Compound  System  Theory  Remark  Result
WOCl4 + GeH2 → WO(GeH2Cl)Cl3 (insertion, gas phase)  -  PW6B95-D3(BJ)//ωB97X-D3(BJ)  the same calculation in ωB97M-V missed its lab check on transition metals' reaction enthalpies  ΔH of reaction at 298 K -175.2 kJ/mol
ligand redistribution SnCl2(g) + In(CH3)3(g) → Sn(CH3)Cl(g) + In(CH3)2Cl(g)  -  ωB97M-V//ωB97X-D3(BJ)  not checked against measurements  ΔH of reaction at 298 K -6.3 kJ/mol; Δ_rG(100 °C, 1 bar) -5.6 kJ/mol; Δ_rG(200 °C, 1 bar) -5.6 kJ/mol; Δ_rG(300 °C, 1 bar) -5.6 kJ/mol; Δ_rG(400 °C, 1 bar) -5.6 kJ/mol
protonolysis reaction ScCl3(g) + HBr(g) → ScBrCl2(g) + HCl(g)  -  PBE0-D3(BJ)//ωB97X-D3(BJ)  the same calculation in ωB97M-V missed its lab check on transition metals' reaction enthalpies  ΔH of reaction at 298 K -1.7 kJ/mol
gas-phase ligand exchange Mo((CH3)3CN)2(N(CH3)2)2 + SiH2Cl2 → MoH((CH3)3CN)2(N(CH3)2) + SiHCl2N(CH3)2  -  PW6B95-D3(BJ)//ωB97X-D3(BJ)  not checked against measurements  ΔH of reaction at 298 K -19.8 kJ/mol
bimolecular gas-phase abstraction step F + Si(CH3)4 → Si(CH2)(CH3)3 + HF  -  CCSD(T)//ωB97X-D3(BJ)  -  ΔH of reaction at 298 K -143.6 kJ/mol
CrO2Cl2 + SiF2 → CrO2(SiClF2)Cl (insertion, gas phase)  -  PW6B95-D3(BJ)//ωB97X-D3(BJ)  the same calculation in ωB97M-V missed its lab check on transition metals' reaction enthalpies; a species has a lower, rearranged form  ΔH of reaction at 298 K -173.7 kJ/mol
gas-phase protolysis Ti(CH3)2Cp2 + HI → Ti(CH3)Cp2I + CH4  -  PW6B95-D3(BJ)//ωB97X-D3(BJ)  the same calculation in ωB97M-V missed its lab check on transition metals' reaction enthalpies  ΔH of reaction at 298 K -196.1 kJ/mol
gas-phase ligand exchange Cu(dmap)2 + Zn(C2H5)2 → Cu(C2H5)(dmap) + Zn(C2H5)(dmap)  dmap: 1-dimethylamino-2-propoxide  PBE0-D3(BJ)//ωB97X-D3(BJ)  not checked against measurements  ΔH of reaction at 298 K 41.7 kJ/mol
gas-phase protolysis Pt(MeCp)(CH3)2Cl + HCl → Pt(MeCp)(CH3)Cl2 + CH4  -  PW6B95-D3(BJ)//ωB97X-D3(BJ)  the same calculation in ωB97M-V missed its lab check on transition metals' reaction enthalpies  ΔH of reaction at 298 K -58.1 kJ/mol
MoOF4 + SiH2Cl2 → MoO(SiHCl2)F3 + HF (silylation, gas phase)  -  PBE0-D3(BJ)//ωB97X-D3(BJ)  not checked against measurements  ΔH of reaction at 298 K 84.3 kJ/mol
protonolysis reaction RuOF4(g) + HBr(g) → RuOBrF3(g) + HF(g)  -  r2SCAN-D4//ωB97X-D3(BJ)  the same calculation in ωB97M-V missed its lab check on transition metals' reaction enthalpies  ΔH of reaction at 298 K -48.9 kJ/mol
the gas-phase protolysis MoI4 + (CH3)3CNH2 → Mo((CH3)3CNH)I3 + HI  -  PW6B95-D3(BJ)//ωB97X-D3(BJ)  the same calculation in ωB97M-V missed its lab check on transition metals' reaction enthalpies  ΔH of reaction at 298 K 27.3 kJ/mol
protonolysis reaction InCl3(g) + PH3(g) → In(PH2)Cl2(g) + HCl(g)  -  r2SCAN-D4//ωB97X-D3(BJ)  -  ΔH of reaction at 298 K 34.8 kJ/mol
SiH2I2 + SiH2Cl2 → SiHCl2SiHI2 + H2 (silylation, gas phase)  -  PW6B95-D3(BJ)//ωB97X-D3(BJ)  not checked against measurements  ΔH of reaction at 298 K 0.8 kJ/mol
the gas-phase ligand exchange Ti(N(CH3)2)2Cl2 + BH3 → TiH(N(CH3)2)2Cl + BH2Cl  -  ωB97M-V//ωB97X-D3(BJ)  not checked against measurements  ΔH of reaction at 298 K 87.3 kJ/mol; Δ_rG(100 °C, 1 bar) 81.1 kJ/mol; Δ_rG(200 °C, 1 bar) 79.2 kJ/mol; Δ_rG(300 °C, 1 bar) 77.3 kJ/mol; Δ_rG(400 °C, 1 bar) 75.4 kJ/mol
gas-phase reaction Ru(C6H6) + Si(OH)4 → RuH(OSi(OH)3)(C6H6)  second reactant: a molecular model of a silanol, in a model with no Si-H; surface modeled: silica  PW6B95-D3(BJ)//ωB97X-D3(BJ) (ωB97X-V for some structures)  not checked against measurements; the new group bends back onto the metal, which a surface may not allow  ΔH of reaction at 298 K -179.0 kJ/mol
ligand redistribution ZrHF3(g) + BH3(g) → ZrH2F2(g) + BH2F(g)  -  PBE0-D3(BJ)//ωB97X-D3(BJ)  not checked against measurements  ΔH of reaction at 298 K 80.8 kJ/mol
protonolysis reaction ReCl5(g) + CH3OH(g) → Re(CH3O)Cl4(g) + HCl(g)  -  r2SCAN-D4//ωB97X-D3(BJ)  the same calculation in ωB97M-V missed its lab check on transition metals' reaction enthalpies; strong spin-orbit coupling is left out  ΔH of reaction at 298 K -29.4 kJ/mol
the gas-phase protolysis PtCl2(CO)2 + CH3CH2OH → Pt(CH3CH2O)Cl(CO)2 + HCl  -  PW6B95-D3(BJ)//ωB97X-D3(BJ)  the same calculation in ωB97M-V missed its lab check on transition metals' reaction enthalpies  ΔH of reaction at 298 K 73.3 kJ/mol
gas-phase abstraction Ru(cymene)(chd) + OH → Ru(cyclo[CH2CHCHCHCHCH])(cymene) + H2O  chd: 1,3-cyclohexadiene, cymene: p-cymene  PW6B95-D3(BJ)//ωB97X-D3(BJ)  the same calculation in ωB97M-V missed its lab check on transition metals' reaction enthalpies  ΔH of reaction at 298 K -138.2 kJ/mol
the gas-phase abstraction RhH(CO)4 + Cl → Rh(CO)4 + HCl  -  ωB97M-V//ωB97X-D3(BJ)  this method missed its lab check on transition metals' reaction enthalpies  ΔH of reaction at 298 K -143.1 kJ/mol; Δ_rG(100 °C, 1 bar) -153.3 kJ/mol; Δ_rG(200 °C, 1 bar) -155.9 kJ/mol; Δ_rG(300 °C, 1 bar) -158.3 kJ/mol; Δ_rG(400 °C, 1 bar) -160.7 kJ/mol
protonolysis reaction B(CH3)3(g) + HI(g) → BI(CH3)2(g) + CH4(g)  -  ωB97M-V//ωB97X-D3(BJ)  -  ΔH of reaction at 298 K -67.6 kJ/mol; Δ_rG(100 °C, 1 bar) -68.2 kJ/mol; Δ_rG(200 °C, 1 bar) -68.7 kJ/mol; Δ_rG(300 °C, 1 bar) -69.2 kJ/mol; Δ_rG(400 °C, 1 bar) -69.6 kJ/mol
WF6 + GeH2 → W(GeH2F)F5 (insertion, gas phase)  -  PW6B95-D3(BJ)//ωB97X-D3(BJ)  the same calculation in ωB97M-V missed its lab check on transition metals' reaction enthalpies  ΔH of reaction at 298 K -70.0 kJ/mol
gas-phase ligand exchange Ti(N(CH3)2)2Cl2 + Si2H6 → TiH(N(CH3)2)2Cl + SiH3SiH2Cl  -  r2SCAN-D4//ωB97X-D3(BJ)  not checked against measurements  ΔH of reaction at 298 K 116.3 kJ/mol
the gas-phase protolysis Rh(C2H4)2Cp + PH3 → Rh(C2H4)2(PH2) + CpH  -  PBE0-D3(BJ)//ωB97X-D3(BJ)  the same calculation in ωB97M-V missed its lab check on transition metals' reaction enthalpies  ΔH of reaction at 298 K 105.5 kJ/mol
gas-phase protolysis Al(CH3CH(CH3)O)(CH3)2 + CH3C(O)OH → Al(CH3C(O)O)(CH3)2 + CH3CH(CH3)OH  -  CCSD(T)//ωB97X-D3(BJ)  -  ΔH of reaction at 298 K -75.9 kJ/mol
gas-phase reaction Hf(MeCp)2(CH3)2 + SiH(NH2)3 → HfH(MeCp)(CH3)2 + Si(NH2)3(cyclo[C(CH3)CHCHCHCH])  second reactant: a molecular model of a hydride on nitride; surface modeled: silicon nitride  ωB97M-V//ωB97X-D3(BJ)  not checked against measurements  ΔH of reaction at 298 K 191.2 kJ/mol; Δ_rG(100 °C, 1 bar) 169.9 kJ/mol; Δ_rG(200 °C, 1 bar) 165.1 kJ/mol; Δ_rG(300 °C, 1 bar) 160.3 kJ/mol; Δ_rG(400 °C, 1 bar) 155.6 kJ/mol
protonolysis reaction WH(O)F3(g) + H2(g) → WH2(O)F2(g) + HF(g)  -  r2SCAN-D4//ωB97X-D3(BJ)  the same calculation in ωB97M-V missed its lab check on transition metals' reaction enthalpies  ΔH of reaction at 298 K 126.2 kJ/mol
the gas-phase abstraction Rh(EtCp)(chd) + Br → Rh(cyclo[C(CHCH3)CHCHCHCH])(chd) + HBr  chd: 1,3-cyclohexadiene  PBE0-D3(BJ)//ωB97X-D3(BJ)  the same calculation in ωB97M-V missed its lab check on transition metals' reaction enthalpies  ΔH of reaction at 298 K -2.9 kJ/mol
the gas-phase ligand exchange Co(acac)2 + SiH2I2 → Co(acac)I + SiH2IOC(CH3)(CHC(CH3)(O))  acac: acetylacetonate  PBE0-D3(BJ)//ωB97X-D3(BJ)  not checked against measurements  ΔH of reaction at 298 K 22.7 kJ/mol
ligand redistribution WH2(O)Cl2(g) + SiH4(g) → WH3(O)Cl(g) + SiH3Cl(g)  -  PBE0-D3(BJ)//ωB97X-D3(BJ)  not checked against measurements  ΔH of reaction at 298 K 17.4 kJ/mol
protolytic cleavage of a ligand from InF3 by CH3CH(CH3)OH yielding In(CH3CH(CH3)O)F2 and HF in the gas phase  -  CCSD(T)//ωB97X-D3(BJ)  -  ΔH of reaction at 298 K 1.7 kJ/mol